Mo6FeCo2B6 [Immm] | r²SCAN | G-modulus 189 GPa | Young's modulus of elasticity 472 GPa
CaO5V2 [Pmmn] | r²SCAN+U | G-modulus 49 GPa | Young's modulus of elasticity 122 GPa
Co3Ga3In4 [Im-3m] | r²SCAN | G-modulus 44 GPa | Young's modulus of elasticity 113 GPa
Cu2Nd2O5 [Pbam] | r²SCAN | G-modulus 62 GPa | Young's modulus of elasticity 163 GPa
Co2O3 [I-4m2] | r²SCAN+U+rVV10 | G-modulus 20 GPa | Young's modulus of elasticity 56 GPa
RhSbY [P-62m] | r²SCAN | G-modulus 52 GPa | Young's modulus of elasticity 135 GPa
Fe6MoTi2 [P63/mmc] | r²SCAN | G-modulus 96 GPa | Young's modulus of elasticity 242 GPa
Al4C4Mn [P63/mmc] | r²SCAN | G-modulus 107 GPa | Young's modulus of elasticity 263 GPa